DFT results

When the reaction AlH2I* → AlHI* + H* on Mo(110) is calculated with harmonic transition-state theory on RPBE//rev-vdW-DF2, the log10 of the reactive sticking probability at 300 °C is 0.0.